the gas-phase abstraction Al(CH3CH(CH3)O)(CH3)2 + CF3 → Al(CH3CH(CH2)O)(CH3)2 + CHF3 by ωB97X-D3(BJ) → Hirshfeld charge of Al in the first product 0.60 e, distance between the newly bonded C and H atoms in the second product 1.10 angstrom, Mayer bond order of the second product's new carbon–hydrogen bond 0.99, Hirshfeld charge at the C center of the second product 0.21 e